Calculated properties

alpha-Al2O3, O vacancy (VO), spin magnetic moments of 1 and 0 μB in charge states +1 and 0, respectively by DD-r2SCAN (remark: such values missed their lab check) => emission linewidth at 0 K for electron capture by the +1 charge state 0.77 eV, PL FWHM (0 K, hole capture, initial charge 0) 0.81 eV
baddeleyite-type HfO2, interstitial O (O_i), spin magnetic moments of 1 and 0 μB in charge states -1 and -2, respectively by HISS (remark: one charge is never the lowest (negative U); such values missed their lab check) => emission linewidth at 0 K for electron capture by the -1 charge state 0.65 eV
GaAs, As vacancy (VAs), spin magnetic moments of 0 and 1 μB in charge states +3 and +2, respectively by HSE06 (remark: one charge is never the lowest (negative U); such values missed their lab check) => emission linewidth at 0 K for electron capture by the +3 charge state 0.13 eV
GaN, Ga vacancy neighboring an As-for-N substitution (VGa–AsN), spin magnetic moments of 1 and 0 μB in charge states -2 and -3, respectively by HSE06 (remark: such values missed their lab check) => PL FWHM (0 K, hole capture, initial charge -3) 0.36 eV
β-Si3N4, vanadium-for-Si substitution, spin magnetic moments of 2 and 3 μB in charge states -1 and -2, respectively by r2SCAN (remark: such values missed their lab check) => PL FWHM (0 K, hole capture, initial charge -2) 0.55 eV
4H-SiC (P63mc), Ir on Si's site, on the hexagonal site of Si, net spin 1 μB at charge 0 and 2 μB at charge -1 by r2SCAN (remark: such values missed their lab check) => PL FWHM (0 K, hole capture, initial charge -1) 0.35 eV
InP, O-for-P substitution (OP), spin magnetic moments of 0 and 1 μB in charge states +1 and 0, respectively by HSE06 (remark: such values missed their lab check) => PL FWHM (0 K, hole capture, initial charge 0) 0.13 eV
Si, Pt at a substitutional site (PtSi), spin magnetic moments of 1 and 0 μB in charge states +1 and 0, respectively by r2SCAN (remark: the spin is unsure; such values missed their lab check) => PL FWHM (0 K, hole capture, initial charge 0) 0.08 eV
InGaZnO4 (P2/m), Mg on Zn's site next to a vacancy of O, with its cations ordered, on the O site with 3 In + 1 Zn neighbours at a mean 2.12 Å, net spin 1 μB at charge +1 and 0 μB at charge 0, in a metastable form at charge 0 by HISS (remark: one charge is never the lowest (negative U); the pair isn't bound at some charges; such values missed their lab check) => PL FWHM (0 K, hole capture, initial charge 0) 0.46 eV
bixbyite In2O3 (Ia-3, no. 206), Be-for-In substitution (BeIn), In site type: 6 × O at mean 2.19 Å, spin polarization 2 μB at q = +1 and 1 μB at q = 0 by HISS (remark: the same atoms are lower as another defect; such values missed their lab check) => emission linewidth at 0 K for electron capture by the +1 charge state 0.50 eV
monoclinic ZrO2 (P21/c), Rh on Zr's site, net spin 1 μB at charge -4 and 0 μB at charge -5, in a metastable form at charge -4 by HSE06 (remark: one charge is never the lowest (negative U); it has rearranged away from the named sites; one vibration describes it poorly; the host also self-traps holes; such values missed their lab check) => PL FWHM (0 K, hole capture, initial charge -5) 0.39 eV
alpha-quartz SiO2, Au interstitial (Au_i), total magnetization (μB): 1 for q = 0, 0 for q = -1, metastable minimum for q = -1 by DD-r2SCAN (remark: one charge is never the lowest (negative U); such values missed their lab check) => emission linewidth at 0 K for electron capture by the 0 charge state 0.65 eV, PL FWHM (0 K, hole capture, initial charge -1) 0.61 eV